Simulation summary

Compound & System & Method & Remark & Result \\
\hline
bare MgO (100) substrate & C atom (in C5H7O2; bonded to O and 2 C; one of 2 alike) of reacted acetylacetone (enol) (split into C5H7O2 (on Mg) and H (on O)), coverage 0.71 per nm² & r²SCAN ΔSCF on r²SCAN+rVV10 geometries & other products may be lower; less sure, as electrons probably drifted into a level that the hole pulls down & C 1s XPS binding energy referred to the vacuum level of the surface before adsorption and calibrated to a single measured peak 291.15 eV \\
gaseous Mo(cod)(CO) & name: carbonyl(1,5-cyclooctadiene)molybdenum & ωB97M-V//ωB97X-D3(BJ) & - & ground-state spin multiplicity (2S + 1) 1 \\
cyclo[C(C(C)(CH$_3$))CHCHC(CH$_2$)CHCH]* + O* → cyclo[C(C(C)(CH$_2$))CHCHC(CH$_2$)CHCH]* + OH* on Ru(0001) & - & rev-vdW-DF2 & not checked against measurements & Δ$_r$E for separately adsorbed species 0.77 eV \\
low-density non-crystalline InGaZnO$_4$ (mass density 5.53 g/cm³) & In atom (bonded to 4 O and 1 H; to 5 O without the defect; 1.86 Å from the defect) at interstitial H (charge -1; as H on metal; nearest metals Zn at 1.7 Å, In at 1.9 Å, Zn at 3.0 Å, Ga at 3.3 Å and Ga at 3.5 Å) & r2SCAN meta-GGA & not checked against measurements; a learned potential made the glass; usually not the lowest form at this charge; without the cell's charged background, about 0.2 eV higher per unit of positive charge; with the core hole its sign may differ & In 1s XPS binding energy shift (initial-state approximation) referenced to the mean of all In sites in the defect-free film 0.05 eV; initial-state ΔBE(In 1s) vs. the same atom without the defect -0.01 eV \\
wet-chemical scission of the organosilicate low-k model compound Si(OH)$_3$–CH$_3$ at its Si–C bond by two molecules of HF in aqueous medium & 3 further explicit waters, etchant at 1 mol/L, its parts already together, associative path & ωB97M-V/SMD//B3LYP-D4 & this method missed its lab check & contribution of the gas-phase electronic energy to Δ‡G at T = 25 °C 84.1 kJ/mol; continuum solvation contribution to the Gibbs energy of activation at 25 °C 14.7 kJ/mol; ΔZPE‡ at 25 °C 9.6 kJ/mol; thermal enthalpy part of the Gibbs energy barrier at 25 °C -4.9 kJ/mol; entropic barrier −TΔS‡ at 25 °C 64.1 kJ/mol \\
aluminum & (111) top surface, current along [10-1], single crystal with fully diffuse surfaces & r²SCAN + a Boltzmann size-effect model & not checked against measurements & resistivity of a 5 nm wide square wire at 295 K 13.2 μΩ·cm; resistivity of a 10 nm wide square wire at 295 K 7.68 μΩ·cm; resistivity of a 20 nm wide square wire at 295 K 4.87 μΩ·cm \\
amorphous In-Ga-Zn oxide (In:Ga:Zn = 3:2:1) & In atom (bonded to 6 O; 3.79 Å from the defect) at an O vacancy (charge 0; the missing O was bonded to 2 In and 1 Zn; nearest metals In at 1.6 Å, In at 2.3 Å, Ga at 2.8 Å, Zn at 2.9 Å and Ga at 3.4 Å) & HSE06 on r²SCAN geometries & such values missed their lab check, which had only other elements; a learned potential made the glass & ¹¹⁵In nuclear quadrupole coupling constant (C_Q) -215 MHz \\
gaseous TeHCl & name: chlorohydridotellurium & B2GP-PLYP-D3(BJ)//ωB97X-D3(BJ) & not checked against measurements & vertical ionization energy 8.89 eV; AIE 8.86 eV; E(neutral) − E(anion) with both at the neutral equilibrium geometry 0.60 eV; anion VDE 2.64 eV \\
single Fe atom on freestanding 1T-HfSe$_2$ monolayer with two Se vacancies at nearest sites on opposite faces & at the transition state for passing through & r²SCAN+rVV10 & the spin state depends on the k-mesh & Hirshfeld atomic spin moment, Fe 2.91 μ_B; total magnetic moment 2 μ_B \\
cubic calcium fluoride & calcium-site copper & DD-RSH-CAM & this charge state isn't settled & shortest Cu–F bond length, q = 0 2.00 Å; off-center displacement of Cu (charge state 0) 0.01 Å; shortest Cu–F bond length, q = -1 2.42 Å; off-center displacement of Cu (charge state -1) 0.02 Å; shortest Cu–F bond length, q = -3 2.71 Å; off-center displacement of Cu (charge state -3) 1.04 Å \\
transformation of H$_2$O plus GeF$_3$(OSiH$_3$) into SiH$_3$(OH) plus GeF$_3$(OH) under aqueous conditions & undissociated molecules at 1 mol/L in pure water, no explicit solvent & PBE0-D3(BJ)/SMD//B3LYP-D4 & checked against only a few measurements & reaction free energy at 25 °C -8.0 kJ/mol \\
decomposition of adsorbed CH$_2$C(O)CHC(C)O to adsorbed CH$_2$C(O)CHCO and adsorbed atomic carbon on the Co(0001) surface & - & rev-vdW-DF2 & not checked against measurements & Δ$_r$E for separately adsorbed species 0.25 eV \\
CsCl-type NiAl(110) roughened by a compact island of about half a monolayer of its own atoms & 93 Å² surface cell & LAK + Boltzmann transport & the same calculation in r2SCAN missed its lab check on pure metals & diffuse scattering fraction 1 - p (0 for specular scattering) 0.786; resistivity size-effect coefficient per surface, Δρ × t, thick-film limit, average over current directions 10.93 μΩ cm nm; surface-scattering contribution to the resistivity–thickness product per surface, thick-film limit, current along [001] 8.40 μΩ cm nm; surface-scattering contribution to the resistivity–thickness product per surface, thick-film limit, current along [1$\bar{1}$0] 13.47 μΩ cm nm \\
Cl–Si(100)(2×1) with one Si–Cl bond per dimer atom & surface Cl atom (bonded to Sn of the adsorbate; 2.9 Å above the adsorbate-free surface's top heavy atom) beside reacted Sn(NMe2)4 (split into C4H12Cl2N2Sn (with Cl2 from the slab, with no bond to the surface) and 2 × C2H6N (on Si)), coverage 0.85 per nm² & HSE06 ΔSCF on r²SCAN+rVV10 geometries & its lab check passed, but had no case like this; other products may be lower & Cl 2p3/2 XPS binding energy referred to the vacuum level of the surface before adsorption and calibrated to a single measured peak 203.76 eV \\
vacuum-separated ZrO$_2$ (100) slab containing 6 cation planes and constructed from the antipolar orthorhombic structure (space group Pbca) & indexed on a 10.1 × 5.3 × 5.1 Å cell, with 3 H2O taken up on each face per 27 Å² cell & r²SCAN+rVV10 & not checked against measurements & Bader charge averaged over surface H$_2$O species that bind no cation 0.00 e \\
Nb substituting for Se in free-standing monolayer 2H-WSe$_2$ & - & HSE06 hybrid DFT & not checked against measurements & formation energy when neutral (from bcc Nb and solid Se) 4.21 eV \\
hydrolytic cleavage of the Si–O bond in aqueous Si(OCH$_2$CH$_3$)$_3$-OCH$_2$CH$_3$ & 3 further explicit waters, in pure water, associative path & PBE0-D3(BJ)/SMD//B3LYP-D4 & this method missed its lab check & Gibbs free energy barrier at 25 °C (largest rise from the reactants or any preceding minimum) 98.9 kJ/mol; log10 of the Eyring rate constant per bond (s⁻¹) in pure water at 25 °C -4.5 \\
amorphous In-Ga-Zn-O (In:Ga:Zn = 1:3:2) & O atom (bonded to 3 Ga and 1 Zn; 3.77 Å from the defect) at an O vacancy holding two H (charge +2; as one H on metal and a hydroxyl; the missing O was bonded to 1 In, 1 Ga and 2 Zn; nearest metals Ga at 1.7 Å, Zn at 2.1 Å, Zn at 2.3 Å, In at 2.8 Å and Ga at 3.5 Å) & r2SCAN meta-GGA & such values missed their lab check; a learned potential made the glass & electric quadrupole coupling constant C_Q of the O-17 nucleus 3.49 MHz; asymmetry parameter of the nuclear quadrupole interaction 0.37 \\
a-HfO$_2$ slab with 6.7 surface OH per nm² & reaction O-H* + SiH3Me → O-SiH2Me* + H2 (SiH3Me = methylsilane), 1.19 nm² cell, gas at 10 Pa & transition-state theory on optB88-vdW//r²SCAN+rVV10 & r2SCAN+rVV10 missed its lab check on sticking probabilities; one patch of a glass that a learned potential made; other bonds change too & log10 of the net turnover frequency in s⁻¹ at 150 °C, neglecting competing reactions -1.3; log10 of the net turnover frequency in s⁻¹ at 250 °C, neglecting competing reactions -1.1; log10 of the net turnover frequency in s⁻¹ at 350 °C, neglecting competing reactions -1.0; log10 of the net turnover frequency in s⁻¹ at 450 °C, neglecting competing reactions -0.9 \\
thermal ALD of molybdenum films on Mo(110) from MoO$_2$F$_2$, with (CH$_3$)$_3$CNH$_2$ as the second reactant & doses: 10 Pa for 2 s then 100 Pa for 10 s, with 5 s purges & a mean-field microkinetic model on r²SCAN+rVV10//rev-vdW-DF2 (worse than guessing on published processes) & this model missed its lab check; saturation is unsure, as dense layers rebuild the surface; no growth of Mo, with solid MoO2 favoured; that may be false, as this functional puts deposition too far uphill & net areal density of Mo atoms added per cycle at 300 °C 0.00 atoms/nm²; net areal density of Mo atoms added per cycle at 400 °C 0.00 atoms/nm² \\
titanium substituted for silicon at the (110) twin boundary in MnP-structured NiSi & one solute atom per 0.68 nm² & r2SCAN meta-GGA & not checked against measurements; the fracture surfaces are metastable & change in Griffith work of interfacial separation per solute atom (Rice-Wang, negative if embrittling), solute kept at the site where cleavage finds it 0.58 eV; change in work of separation per area, solute retained at the site exposed by cleavage 0.14 J/m²; surface segregation energy from a substitutional site in bulk NiSi, solute left at its as-cleaved site (negative if bound) -0.37 eV \\
a-Ga-Zn-O (cation ratio Ga:Zn = 5:1) & O atom (bonded to 3 Ga and 1 Zn at 1.88 to 2.16 Å), defect-free, quenched sample 1 & r²SCAN with semicore states & such values missed their lab check; a learned potential made the glass & electric quadrupole coupling constant C_Q of the O-17 nucleus 2.81 MHz \\
bare Cu(111) slab & one impact of a neutral 25 eV Ar atom, incident along the normal, aimed at a point 0.1 Å from the highest Cu atom, on a line that passes 0.10 Å from Cu at the top and 1.36 Å from Cu 2.1 Å below the top, slab at 0 K, depths below the host's highest atom, negative above it & r²SCAN molecular dynamics & one trajectory, not a mean & instantaneous slab kinetic energy (t = 1.2 fs) 0.00 eV; instantaneous slab kinetic energy (t = 7.1 fs) 0.00 eV; instantaneous slab kinetic energy (t = 13 fs) 0.00 eV; instantaneous slab kinetic energy (t = 19 fs) 0.01 eV; instantaneous slab kinetic energy (t = 25.6 fs) 1.44 eV; instantaneous slab kinetic energy (t = 27.1 fs) 3.85 eV \\
Si:ZrO$_2$, monoclinic P21/c, with Si on 6.25% of cation sites and uncompensated V_O on 3.12% of O sites & stress-free, one quasi-random Zr30Si2O62 cell & r²SCAN+rVV10 & not checked against measurements & K$_{VRH}$ 196 GPa; isotropic aggregate shear modulus, (G$_V$ + G$_R$)/2 84 GPa \\